We ran HSE06@PBE on a sheet of WMoSTe3 (space group Pmc21) (2 layers) and found that its computed band-gap energy is 1.17 eV.

We ran PBE on WHfO4 (space group F222, No. 22) and found that its computed band-gap energy is 0.00 eV.

We ran r2SCAN on Cd2Al3GaS8 (space group C2) and found that its computed band-gap energy is 3.12 eV.

When the (100) surface of SrCu2O3 (space group Pmmn) (8.0 Å film) is calculated with PBEsol, the computed band-gap energy is 0.00 eV.